Simulation summary

chalcopyrite CdSiAs2 in I-42d, Mn substituting for Si, 10% Mn by PBEsol+DMFT -> maximum PM-phase persistent d-shell moment 3.955 μB, largest instantaneous d-shell moment m_inst 4.113 μB